Simulation summary

MoPt2-type VNi₂, (0 0 1) face, 11.3 Å slab / revPBE / computed band gap 0.0 eV
corundum-type indium(III) oxide (space group R3̄c), (0001) face, 7.3 Å slab / DFT-PBEsol / computed band gap 1.6 eV [measured: bulk In2O3 (corundum (α), R-3c): optical gap = 3.7 eV]